[DFT (PBEsol)] AlFe3 (Fm-3m, cubic), substitutional Sn on the Al site (Sn_Al), 25% Sn-doped: length of lattice vector a = 5.744 Å, ⟨dNN⟩ (dopant site, 8-fold coordination) = 2.553 Å, volume change per atom = 3.107 %
[DFT (PBEsol)] Fe3Ni2 (C2/m, monoclinic): length of lattice vector a = 11.48 Å, lattice parameter b = 3.973 Å, c = 2.420 Å, density = 8.686 g/cm³, mean nearest-neighbor separation = 2.399 Å, cell angle beta (conventional cell) = 99.39 deg
[DFT (PBE)] GeSi3O8 (Cmmm): length of lattice vector a = 6.048 Å, lattice parameter b = 6.100 Å, c = 5.493 Å
[DFT (PBEsol)] Cr2CuSe4 (I41/amd, tetragonal), substitutional Zn on the Cu site (Zn_Cu), 1 in every 4 substituted: length of lattice vector a = 7.258 Å, c = 10.26 Å, ⟨dNN⟩ (dopant site, 4-fold coordination) = 2.407 Å, volume change per atom = 1.480 %
[r²SCAN+D3(BJ)] Hf2SnS6 (P-1): length of lattice vector a = 3.626 Å, lattice parameter b = 5.910 Å, c = 9.667 Å, density = 5.452 g/cm³, mean nearest-neighbor separation = 2.520 Å, mean Sn–neighbor distance (6 nearest neighbors) = 2.568 Å
[r2SCAN meta-GGA] SrHfO3 (Cmcm): length of lattice vector a = 8.114 Å, lattice parameter b = 8.214 Å, c = 8.155 Å
[DFT (PBEsol)] In2MgS4 (I41/amd, tetragonal), substitutional Br on the S site (Br_S), 1 in every 16 substituted: length of lattice vector a = 7.665 Å, c = 10.75 Å, ⟨dNN⟩ (dopant site, 4-fold coordination) = 2.880 Å, volume change per atom = 1.709 %
[DFT (PBEsol)] CdZnO2 (P3m1): length of lattice vector a = 3.385 Å, c = 16.87 Å
[DFT (PBEsol)] H4Li4Rh (I4/m, tetragonal), substitutional N on the H site (N_H), 1 in every 16 substituted: length of lattice vector a = 6.257 Å, c = 4.014 Å, average nearest-neighbor distance at the doped site = 1.880 Å, volume change per atom = 0.542 %
[DFT (PBE)] AsGa2N (P3m1, trigonal), substitutional Ge on the As site (Ge_As) (site 1 of 2), 25% Ge-doped: length of lattice vector a = 3.599 Å, c = 12.27 Å, ⟨dNN⟩ (dopant site, 4-fold coordination) = 2.457 Å, volume change per atom = -0.904 %
[r2SCAN meta-GGA] GeSiTi (Fdd2, orthorhombic): length of lattice vector a = 4.906 Å, lattice parameter b = 8.644 Å, c = 8.433 Å, density = 5.519 g/cm³, mean nearest-neighbor separation = 2.577 Å, smallest interatomic separation = 2.574 Å
[DFT (PBEsol)] Sb2SeTe2, atomically thin sheet: length of lattice vector a = 4.152 Å, lattice parameter b = 7.207 Å, mean nearest-neighbor separation = 2.930 Å, thickness between the outermost atoms = 7.214 Å, mean Se–neighbor distance (3 nearest neighbors) = 2.800 Å
[DFT (PBE)] Cu2ZnO4 (Fddd): length of lattice vector a = 7.734 Å, lattice parameter b = 7.735 Å, c = 10.85 Å
[DFT (PBE)] ZnHfO3 (R3c): length of lattice vector a = 5.329 Å, c = 14.46 Å, density = 8.176 g/cm³, mean nearest-neighbor separation = 2.018 Å, mean Zn–neighbor distance (3 nearest neighbors) = 2.006 Å
[DFT (PBEsol)] Au3Cd2 (C2/m, monoclinic): length of lattice vector a = 9.127 Å, lattice parameter b = 4.149 Å, c = 6.478 Å, density = 15.14 g/cm³, mean nearest-neighbor separation = 2.876 Å, cell angle beta (conventional cell) = 133.2 deg
[DFT (PBE)] Al2As3Ga3P2 (R3m, rhombohedral): length of lattice vector a = 3.993 Å, c = 48.89 Å, density = 4.057 g/cm³, mean nearest-neighbor separation = 2.430 Å, smallest interatomic separation = 2.392 Å